Simulation summary

formula  symmetry  functional  result
MgSnSe2  R-3m  r2SCAN + spin-orbit coupling  valence-band spin splitting 0.00 meV; spin-splitting parameter α of the valence band 0.00 eV Å; energy separation of the spin-split conduction bands 0.00 meV; spin-splitting coefficient α for conduction electrons 0.00 eV Å
ordered Sr0.5Ca0.5SiP2  I-4  r2SCAN + spin-orbit coupling  valence-band spin splitting 0.00 meV; energy separation of the spin-split conduction bands 4 meV
C26H26S2  P-1  r2SCAN + spin-orbit coupling  valence-band spin splitting 0.00 meV; spin-splitting parameter α of the valence band 0.00 eV Å; energy separation of the spin-split conduction bands 0.00 meV; spin-splitting coefficient α for conduction electrons 0.00 eV Å
Ba2B2O5  P-1  r2SCAN + spin-orbit coupling  valence-band spin splitting 0.00 meV; spin-splitting parameter α of the valence band 0.00 eV Å; energy separation of the spin-split conduction bands 0.00 meV; spin-splitting coefficient α for conduction electrons 0.00 eV Å
Sr6Pd5O15  C2  r2SCAN + spin-orbit coupling  valence-band spin splitting 18 meV; spin-splitting parameter α of the valence band 0.07 eV Å; energy separation of the spin-split conduction bands 12 meV
Ba2CuO2Cl  R-3m  r2SCAN + spin-orbit coupling  valence-band spin splitting 0.00 meV; spin-splitting parameter α of the valence band 0.00 eV Å; energy separation of the spin-split conduction bands 0.00 meV; spin-splitting coefficient α for conduction electrons 0.00 eV Å
CaBiAlO4  Cmcm  r2SCAN + spin-orbit coupling  valence-band spin splitting 0.00 meV; spin-splitting parameter α of the valence band 0.00 eV Å; energy separation of the spin-split conduction bands 0.00 meV; spin-splitting coefficient α for conduction electrons 0.00 eV Å
C32H32N2O3  C2  r2SCAN + spin-orbit coupling  valence-band spin splitting 0.00 meV; energy separation of the spin-split conduction bands 0.00 meV
Ba2OF2  P4_2/mcm  r2SCAN + spin-orbit coupling  valence-band spin splitting 0.00 meV; spin-splitting parameter α of the valence band 0.00 eV Å; energy separation of the spin-split conduction bands 0.00 meV; spin-splitting coefficient α for conduction electrons 0.00 eV Å
Ag2Mg3Br8  C2/m  r2SCAN + spin-orbit coupling  valence-band spin splitting 0.00 meV; spin-splitting parameter α of the valence band 0.00 eV Å; energy separation of the spin-split conduction bands 0.00 meV; spin-splitting coefficient α for conduction electrons 0.00 eV Å
ordered Cs2Rb0.5K0.5As  P-6m2  r2SCAN + spin-orbit coupling  valence-band spin splitting 0.00 meV; spin-splitting parameter α of the valence band 0.06 eV Å; energy separation of the spin-split conduction bands 0.00 meV
SrAg2SiSe4  I222  r2SCAN + spin-orbit coupling  valence-band spin splitting 0.00 meV; energy separation of the spin-split conduction bands 0.00 meV; spin-splitting coefficient α for conduction electrons 0.07 eV Å